DFT results

Compound; Symmetry; Case; Theory; Remark; Result
Ta8Nb3; C2/m, No. 12; -2% (001) biaxial strain; GGA-PBEsol; -; "electronic DOS in a window of about ±0.4 eV centered on the Fermi energy 1.317 states/eV per atom; E_strain 12.57 meV atom⁻¹; mean in-plane normal stress in the tension-positive convention -5.629 GPa"
Mg4Hf4Cu3AgIn4; P-43m, No. 215; -; GGA-PBEsol; doubtful; electronic DOS in a window of about ±0.4 eV centered on the Fermi energy 0.429 states/eV per atom